| crystal | symmetry | functional | result |
|---|---|---|---|
| In4La3 | Cmcm | r2SCAN meta-GGA | number of 5p electrons per indium atom in filled states 2.2; In 5p-band center vs. EF (occupied states) -1.85 eV |
| AlGa6Sc | P4/mmm | r2SCAN meta-GGA | number of 3p electrons per aluminum atom in filled states 1.7; Al 3p-band center vs. EF (occupied states) -5.55 eV |
| PbCs4O4 | P2_1/c | r2SCAN+rVV10 | number of 5p electrons per cesium atom in filled states 5.9; band center ε_5p − E_VBM of occupied Cs states -7.47 eV; number of 6s electrons per lead atom in filled states 1.2; band center ε_6s − E_VBM of occupied Pb states -7.07 eV; number of 6p electrons per lead atom in filled states 1.1; band center ε_6p − E_VBM of occupied Pb states -1.90 eV |
| NbWCr4 | F-43m | r2SCAN meta-GGA | number of 4d electrons per niobium atom in filled states 4.2; Nb 4d-band center vs. EF (occupied states) -2.59 eV; number of 5d electrons per tungsten atom in filled states 4.8; W 5d-band center vs. EF (occupied states) -2.66 eV; number of 3d electrons per chromium atom in filled states 5.2; Cr 3d-band center vs. EF (occupied states) -2.26 eV |
| GaCu2Ba | R-3m | r2SCAN meta-GGA | number of 5p electrons per barium atom in filled states 6.0; Ba 5p-band center vs. EF (occupied states) -14.11 eV; number of 3d electrons per copper atom in filled states 9.8; Cu 3d-band center vs. EF (occupied states) -3.13 eV; number of 4s electrons per gallium atom in filled states 1.4; Ga 4s-band center vs. EF (occupied states) -6.64 eV |
| IrTaGe | F-43m | r2SCAN meta-GGA | number of 5d electrons per tantalum atom in filled states 3.8; band center ε_5d − E_VBM of occupied Ta states -2.38 eV; number of 5d electrons per iridium atom in filled states 7.9; band center ε_5d − E_VBM of occupied Ir states -3.30 eV; number of 4s electrons per germanium atom in filled states 1.4; band center ε_4s − E_VBM of occupied Ge states -8.93 eV |
| SrIrPdSn2 | P4/nmm | r2SCAN meta-GGA | number of 5d electrons per iridium atom in filled states 8.3; Ir 5d-band center vs. EF (occupied states) -2.43 eV; number of 4d electrons per palladium atom in filled states 9.4; Pd 4d-band center vs. EF (occupied states) -3.21 eV; number of 5s electrons per tin atom in filled states 1.5; Sn 5s-band center vs. EF (occupied states) -7.76 eV |
| PuYAs2 | R-3m | r2SCAN meta-GGA | number of 4p electrons per arsenic atom in filled states 3.8; As 4p-band center vs. EF (occupied states) -2.26 eV |
| Ca3UO6 | P21/c | r2SCAN meta-GGA | number of 6d electrons per uranium atom in filled states 1.8; band center ε_6d − E_VBM of occupied U states -3.01 eV; number of 5f electrons per uranium atom in filled states 2.5; band center ε_5f − E_VBM of occupied U states -1.66 eV; number of 2p electrons per oxygen atom in filled states 4.9; band center ε_2p − E_VBM of occupied O states -1.75 eV |
| SnZn7La2 | P-4m2 | r2SCAN meta-GGA | number of 5s electrons per tin atom in filled states 1.6; Sn 5s-band center vs. EF (occupied states) -7.74 eV; number of 5p electrons per tin atom in filled states 3.6; Sn 5p-band center vs. EF (occupied states) -2.99 eV |
| InZn2CuSe4 | I-42m | r2SCAN meta-GGA | number of 5p electrons per indium atom in filled states 1.6; number of 4p electrons per selenium atom in filled states 4.9; band center ε_4p − E_VBM of occupied Se states -3.32 eV |
| Sn2Ga2Y5 | Cmce | r2SCAN meta-GGA | number of 4d electrons per yttrium atom in filled states 1.9; Y 4d-band center vs. EF (occupied states) -1.59 eV; number of 4s electrons per gallium atom in filled states 1.2; Ga 4s-band center vs. EF (occupied states) -6.00 eV; number of 4p electrons per gallium atom in filled states 2.6; Ga 4p-band center vs. EF (occupied states) -1.41 eV |
| Ga5Zn2Sc4 | P2/m | r2SCAN meta-GGA | number of 4p electrons per gallium atom in filled states 2.4; Ga 4p-band center vs. EF (occupied states) -2.83 eV |
| WTlOCl4 | C2/m | r2SCAN+U+rVV10 | number of 6s electrons per thallium atom in filled states 1.9; band center ε_6s − E_VBM of occupied Tl states -3.60 eV; number of 6p electrons per thallium atom in filled states 0.6; band center ε_6p − E_VBM of occupied Tl states -3.27 eV; number of 5d electrons per tungsten atom in filled states 3.5; band center ε_5d − E_VBM of occupied W states -4.57 eV |
| CuCa6N | C2/m | r2SCAN+rVV10 | number of 3d electrons per copper atom in filled states 9.9; Cu 3d-band center vs. EF (occupied states) -3.11 eV; number of 2p electrons per nitrogen atom in filled states 4.9; N 2p-band center vs. EF (occupied states) -2.76 eV |
| Sn2In3RuCa3 | P-62m | r2SCAN meta-GGA | number of 4d electrons per ruthenium atom in filled states 7.7; Ru 4d-band center vs. EF (occupied states) -1.35 eV; number of 5s electrons per indium atom in filled states 1.2; In 5s-band center vs. EF (occupied states) -5.56 eV; number of 5p electrons per indium atom in filled states 2.2; In 5p-band center vs. EF (occupied states) -2.72 eV |
| SiC6N4H8F6 | Cmmm | r2SCAN+rVV10 | number of 1s electrons per hydrogen atom in filled states 0.6; band center ε_1s − E_VBM of occupied H states -7.89 eV; number of 2p electrons per fluorine atom in filled states 5.7; band center ε_2p − E_VBM of occupied F states -3.86 eV |
| Na2UF8 | I4/mmm | r2SCAN meta-GGA | number of 6d electrons per uranium atom in filled states 1.3; band center ε_6d − E_VBM of occupied U states -3.12 eV; number of 5f electrons per uranium atom in filled states 2.2; band center ε_5f − E_VBM of occupied U states -1.94 eV; number of 2p electrons per fluorine atom in filled states 5.4; band center ε_2p − E_VBM of occupied F states -1.63 eV |
| MnNbB4 | Pbam | r2SCAN meta-GGA | number of 4d electrons per niobium atom in filled states 4.0; Nb 4d-band center vs. EF (occupied states) -4.24 eV; number of 3d electrons per manganese atom in filled states 5.8; Mn 3d-band center vs. EF (occupied states) -2.93 eV; number of 2p electrons per boron atom in filled states 2.6; B 2p-band center vs. EF (occupied states) -6.02 eV |
| RhV2Ti | F-43m | r2SCAN meta-GGA | number of 3d electrons per titanium atom in filled states 2.9; Ti 3d-band center vs. EF (occupied states) -2.00 eV; number of 3d electrons per vanadium atom in filled states 3.9; V 3d-band center vs. EF (occupied states) -1.54 eV; number of 4d electrons per rhodium atom in filled states 8.2; Rh 4d-band center vs. EF (occupied states) -3.64 eV |
| GaFe3Zr2 | P6_3/mmc | r2SCAN meta-GGA | number of 4p electrons per gallium atom in filled states 2.7; Ga 4p-band center vs. EF (occupied states) -2.99 eV |
| lithium calcium aluminum fluoride | P-31c | r2SCAN meta-GGA | number of 3p electrons per aluminum atom in filled states 0.5; band center ε_3p − E_VBM of occupied Al states -2.69 eV; number of 2p electrons per fluorine atom in filled states 5.7; band center ε_2p − E_VBM of occupied F states -1.33 eV |
| Ga2Zn3Ag2 | C2/m | r2SCAN meta-GGA | number of 4d electrons per silver atom in filled states 9.8; Ag 4d-band center vs. EF (occupied states) -5.56 eV; number of 3d electrons per zinc atom in filled states 10; Zn 3d-band center vs. EF (occupied states) -7.86 eV; number of 4s electrons per gallium atom in filled states 1.4; Ga 4s-band center vs. EF (occupied states) -6.18 eV |
| Li5SbS3I2 | Pnnm | r2SCAN meta-GGA | number of 5s electrons per antimony atom in filled states 1.8; band center ε_5s − E_VBM of occupied Sb states -7.97 eV; number of 5p electrons per antimony atom in filled states 2.5; number of 3p electrons per sulfur atom in filled states 5.0; band center ε_3p − E_VBM of occupied S states -1.83 eV; number of 5p electrons per iodine atom in filled states 5.7 |